DFT results

bond-breaking step HCOOH* → HCOO* + H* on chlorine-precovered molybdenum (110), 8.9 Cl nm⁻², A = 1.12 nm²
functional: r²SCAN+rVV10//rev-vdW-DF2
remark: the same calculation in rev-vdW-DF2 missed its lab check on clean surfaces' barriers; the layer rearranges into a higher form than its reference, and a lower one may exist; it binds differently on the clean surface
coverage-induced shift of the transition-state energy from its clean-surface value, both relative to the gas phase: 1.37 eV

surface reaction H2(ad) → 2 H(ad) on Ru(0001) with coadsorbed cyclopentadienyl at 1.3 nm⁻², A = 1.59 nm²
functional: RPBE//rev-vdW-DF2
remark: the clean surface's cell may differ in width
coverage-induced shift of the transition-state energy from its clean-surface value, both relative to the gas phase: 0.05 eV